Calculated properties

- F7 Sr2 Y1 [R-3, #148]: r2SCAN meta-GGA heat of formation -4.35 eV atom⁻¹